TM predicts that CHfNTi in Pmm2 has an average volume per atom of 11.3 Å³/atom.